DFT results

crystal, symmetry, case, functional, result
Co3Si2(11-20) slab, "P-6m2, No. 187", 3.8 Å slab, DFT-PBEsol, density of states within about 0.2 eV of the Fermi level 1.042 states/eV per atom; spin polarisation near the Fermi level -30.20 %; largest spin moment on one atom 0.687 μB
TaW3Ag(0 1 0) slab, "Cm, No. 8", 6.8 Å slab, DFT-PBE, density of states within about 0.2 eV of the Fermi level 0.857 states/eV per atom
ZrTe2, "P-3m1, No. 164", -, DFT (LDA), density of states within about 0.2 eV of the Fermi level 0.344 states/eV per atom; mean Fermi velocity 5.431 10⁵ m/s
TaW2, P-3m1, "(10-10) surface, 11.8 Å film", DFT-PBE, density of states within about 0.2 eV of the Fermi level 0.673 states/eV per atom